LDA gives Cu1 Ni1 Y1 in No. 51 a calculated band gap of 0.00 eV.